compound; theory; remark; result
amorphous Co89P11 alloy; r2SCAN meta-GGA; a learned potential made the glass; "dens. 8.479 g/cm^3; average atomic coordination 12.4; mean bond length 2.497 Å; formation energy relative to the pure elements 0.00139 eV/atom"
a-HfO2-Y2O3-TiO2 (molar ratio 70.1:13:16.9); r2SCAN+rVV10; a learned potential made the glass; "dens. 7.813 g/cm^3; tensile modulus 141 GPa; average cation coordination 6.41; mean bond length 2.135 Å; formation energy relative to the pure elements -3.72 eV/atom"
amorphous Si₀.₅₈La₀.₂₈Zr₀.₁₄O₁.₆₇₁N₀.₁₂₆; r2SCAN+rVV10; a learned potential made the glass; "dens. 4.150 g/cm^3; tensile modulus 83.5 GPa; average cation coordination 5.20; mean bond length 2.062 Å; formation energy relative to the pure elements -3.16 eV/atom"
amorphous Fe55B25Co13Ta7; r2SCAN meta-GGA; a learned potential made the glass; "dens. 8.537 g/cm^3; average atomic coordination 12.1; mean bond length 2.463 Å; formation energy relative to the pure elements -0.0304 eV/atom"
a-Si0.63Ca0.37O0.73N0.6; r2SCAN+rVV10; a learned potential made the glass; "dens. 2.894 g/cm^3; tensile modulus 112 GPa; average cation coordination 4.79; mean bond length 2.057 Å; formation energy relative to the pure elements -2.29 eV/atom"
a-Ge49Se28S23; r2SCAN+rVV10; a learned potential made the glass; "dens. 4.246 g/cm^3; tensile modulus 32.2 GPa; average atomic coordination 2.97; mean bond length 2.412 Å; formation energy relative to the pure elements -0.145 eV/atom"
a-Hf0.72Si0.28O1.53N0.31; r2SCAN+rVV10; a learned potential made the glass; "dens. 7.730 g/cm^3; tensile modulus 132 GPa; average cation coordination 5.59; mean bond length 2.026 Å; formation energy relative to the pure elements -3.12 eV/atom"
a-Al2O3-BaO-ZrO2 (molar ratio 37.9:34.5:27.6); r2SCAN+rVV10; a learned potential made the glass; "dens. 4.183 g/cm^3; tensile modulus 81.6 GPa; average cation coordination 5.28; mean bond length 2.204 Å; formation energy relative to the pure elements -3.33 eV/atom"